First-principles data

HISS predicts that an O vacancy plus 2 H near the a-SiO₂/a-InGaZnO₄ heterointerface, model 2 (1.3 angstroms inside the InGaZnO₄ (amorphous) from interface 2) (remark: one site in one model; one charge is only metastable; the passivant doesn't stay bonded at the defect; the same calculation in HSE06 missed its lab check) has a defect level (+2/+1) above E_V of a-InGaZnO₄ of 5.40 eV.